When S-site O neighboring H in an interstitial position in 2H-molybdenum disulfide (2H polytype, at the measured lattice, charge +1, C3v symmetry, local vibrational mode: the highest of 3, mainly a stretch of O-H) is calculated with r²SCAN, the 1D anharmonic fundamental frequency along this mode is 3422 1/cm, the first-overtone band position including anharmonicity is 6645 1/cm, the anharmonic fundamental wavenumber with deuterium substituted for hydrogen is 2531 1/cm, the hydrogen-to-deuterium ratio of anharmonic vibrational wavenumbers is 1.352 and the relative anharmonic shift from the harmonic wavenumber is -5.2 %.